Computed values

YN, slab cut parallel to the (001) plane, ≈7 Å thick, Y → In substitution at the outermost Y sites
functional: GGA-PBEsol
vacuum work function: 4.94 eV

ScZnAlO4 in R3m, (11-20) surface, 6.4 Å film
functional: GGA-PBEsol
electron affinity: 2.97 eV

Nb₃N₅ in Cmcm
functional: GGA-PBE
mean atomic volume: 13.0 A^3/atom

VOCl in Pmmn, 2D form, 1-layer-thick film
functional: PBE+D3(BJ)
average nearest-neighbor distance: 2.083 Å
vertical distance between the top and bottom atoms: 5.189 Å
length of lattice vector a: 3.322 Å
b: 3.740 Å

PtHfSi₂(1 0 0) in Pmn2₁, 6.2 Å slab
functional: GGA-PBE
vacuum work function: 4.37 eV

RuO₂, slab cut parallel to the (100) plane, ~11 Å thick
functional: GGA-PBEsol
length of lattice vector a: 3.094 Å
b: 4.466 Å
average nearest-neighbor distance: 1.917 Å
vertical distance between the top and bottom atoms: 10.88 Å

FeCo2 in P-3m1, (0001) surface, 6.2 Å film
functional: GGA-PBEsol
magnetic moment: 2.04 μB/atom

PtInGa in F-43m, (110) surface, 6.6 Å film
functional: GGA-PBE
vacuum work function: 4.35 eV

chalcopyrite InCuSe₂ in I4̄2d, neutral In self-interstitial, 32-atom supercell, referenced to the pure elements
functional: PBE+D3(BJ)
remark: doubtful: it includes the strain energy of another functional's geometry
defect formation enthalpy ΔHf: 2.55 eV

beta-Si₃N₄(0001), 7.3 Å slab
functional: GGA-PBE
calculated energy band gap: 1.92 eV
measured: bulk Si3N4 (amorphous): band gap = 5.0 eV (approximate value)

MnAsS3, sheet
functional: HSE
remark: not the ground state
magnetic moment: 0.60 μB/atom

ordered PdGe₀.₅Si₀.₅ in Pmn2₁
functional: GGA-PBEsol
length of lattice vector a: 3.487 Å
b: 5.667 Å
c: 6.152 Å
crystallographic density Dx: 8.566 g/cm³
average nearest-neighbor distance: 2.461 Å
min. internuclear distance: 2.423 Å

NbC in F4̄3m, neutral C monovacancy, 32-atom supercell
functional: GGA-PBEsol
density of states N(E) averaged over approximately EF ± 0.4 eV: 0.541 states/eV per atom

HfO₂ in P4₂/nmc, Sn incorporated on the Hf sublattice, +0.75% (001) epitaxial strain, dopant fraction 1/8
functional: GGA-PBEsol
remark: doubtful: it includes the strain energy of another functional's geometry
energy of substitution: 5.62 eV

ordered Sn₀.₂₅Si₀.₂₅Ge₀.₅(112̄0) in R3m, 8.2 Å thick hydrogen-passivated film
functional: GGA-PBEsol
nucleus-to-nucleus film thickness excluding hydrogen atoms: 6.412 Å
smallest separation between two non-hydrogen atoms: 2.397 Å

rock-salt AgCl in Fm-3m, (001) surface, 8.2 Å film
functional: HSE06@PBE
electron affinity: 4.05 eV
measured: AgCl (Fm-3m): electron affinity = 3 eV